DFT results

| Compound | Symmetry | Case | Method | Remark | Result | measured |
|---|---|---|---|---|---|---|
| trigonal PbClI | P3m1 | 2D form, 1-layer | MS0 | doubtful | electron affinity 3.60 eV | - |
| monoclinic ZnNi₈Ir₂ | C2/m | Pt replacing Ir, substituted fraction x = 1/6 | PET-OMat-S (machine-learned potential) | - | substitution energy -0.12 eV | - |
| L21 SnPd₂Mn | - | (110)-oriented surface, thickness t = 8.9 Å | PBEsol+DMFT | - | largest lasting moment of a d shell in the paramagnet 4.076 μB; largest instantaneous moment of a d shell 4.134 μB | - |
| La2NiCuGe2 | P-6m2 | (11-20) surface, 8.3 Å film | r²SCAN | - | surface energy 1.34 J/m² | - |
| ZrTeHI | - | Se replacing Te in a sheet, substituted fraction x = 1/9 | HSE | - | computed widest gap near the Fermi level 2.337 eV; computed gap between filled and empty levels 2.337 eV | - |
| 1T-HfTe2 | P-3m1 | - | r2SCAN+D3(BJ) | - | lattice constant a 3.973 Å; lattice constant c 6.765 Å | a = 3.951, c = 6.659 Å (CdI2 type) |
| hexagonal FeBaO₃ | - | neutral Ba monovacancy (site 2 of 2), 30-atom simulation cell, with respect to the elemental phases | GGA-PBEsol | - | formation energy 8.00 eV | - |
| orthorhombic ReFe₉Ge₈ | Cmmm | near pair | HSE | doubtful: it includes the strain energy of another functional's geometry | interaction energy of the pair (negative for attraction) -0.875 eV | - |
| orthorhombic In₄NP₂As | Pmm2 | Ge replacing P, substituted fraction x = 1/8 | r²SCAN | - | lattice constant a 4.008 Å; lattice constant b 8.221 Å; lattice constant c 5.716 Å; mean distance from the doped site to its 4 nearest neighbours 2.571 Å; change in volume per atom 0.685 % | - |
| monoclinic Ga₂Ba₃ | C2/c | (110)-oriented surface, thickness t = 18.4 Å | r²SCAN | - | surface energy 0.41 J/m² | - |
| trigonal Sc₂O | P3̄m1 | (112̄0)-oriented surface, thickness t = 8.0 Å | GGA-PBEsol | - | work function 3.16 eV | - |
| hexagonal chromium disilicide | - | Au replacing Si, substituted fraction x = 1/18 | AM05 | doubtful: it includes the strain energy of another functional's geometry | substitution energy 2.59 eV | - |